When ZnSiAs2 (I-42d) is measured, the Debye temperature is 347 K (chalcopyrite, calorimetric, 0 K value, low-temperature specific heat).
Q: What does r2SCAN give for chalcopyrite zinc silicon diarsenide (I-42d, tetragonal)?
A: The maximum phonon frequency is 419 1/cm, the highest longitudinal-optic mode frequency at the Brillouin zone centre is 408 1/cm, the ⟨ω_ph⟩ is 215 1/cm, the Debye temperature from the first moment of the phonon density of states is 413 K, the largest frequency gap in the phonon band structure is 122 1/cm and the zero-point energy is 40.1 meV per atom.

Task: estimate the r²SCAN+rVV10 result for GeO (Pmn21).
Answer: spontaneous polarization P_s 75.0 μC cm⁻², switching energy barrier ΔE (upper limit) 73.8 meV per atom, polar double-well depth (upper bound) 73.8 meV per atom and energy of the nonpolar reference structure relative to the polar phase 73.8 meV per atom

Q: What does r²SCAN+rVV10 give for zirconium disulphide (R-3m, rhombohedral)?
A: The √⟨u_c²⟩ of Zr at 298 K is 0.124 angstrom, the rms thermal displacement of Zr atoms normal to the c axis at 298 K is 0.076 angstrom, the √⟨u_c²⟩ of S at 298 K is 0.089 angstrom and the rms thermal displacement of S atoms normal to the c axis at 298 K is 0.084 angstrom.

Task: estimate the r2SCAN result for the manganese cobalt boride Mn3Co20B6 (Fm-3m, cubic) (at 600 K).
Answer: median phonon MFP for thermal transport 18 nm, median group speed of heat-conducting phonon modes 3.3 km s⁻¹ and median phonon lifetime (heat-carrying modes) 4.5 ps

Q: What does r2SCAN give for the yttrium scandium aluminum oxide Y2ScAlO6 (P21/c, monoclinic)?
A: The F_vib(50 K) is 69 meV per atom, the F_vib(100 K) is 68 meV per atom, the F_vib(200 K) is 61 meV per atom, the F_vib(298 K) is 47 meV per atom, the F_vib(600 K) is -32 meV per atom and the F_vib(1000 K) is -191 meV per atom.

Q: What does r²SCAN+U give for Mn2Ge3O8 (C2/m, monoclinic)?
A: The specific heat capacity at constant volume c_V (T = 298 K) is 0.518 J/g·K.

Task: estimate the HSE06 result for the rubidium iron fluoride Rb2FeF5 (Pnma, orthorhombic).
Answer: optical dielectric constant 2.22, refr. index 1.49, n_max − n_min 0.015, reflectance in the transparent region below the gap 0.039 and electronic contribution to the polarizability 9.04 Å³ per formula unit

Task: estimate the r2SCAN result for Mg2(PO4)Cl (Pna21).
Answer: static dielectric constant κ 6.9